{"formula": "Cl6 Mg1 Mn1", "sg": "P312", "xc": "PBEsol", "harmonic mean of the directional hole effective masses [mₑ]": 2.349, "largest atomic spin magnetic moment [Bohr magnetons]": 2.744, "magneto-crystalline anisotropy energy per atom (positive values indicate an easy axis) [meV atom⁻¹]": -0.011, "K_MCA (> 0 for an easy axis) [MJ/m³]": -0.090, "orbital magnetic moment of the most magnetic element [Bohr magnetons]": -0.003}